DFT results

LDA predicts that rhombohedral TiGaH6 (space group #166) has a bulk modulus B_0 of 120 GPa.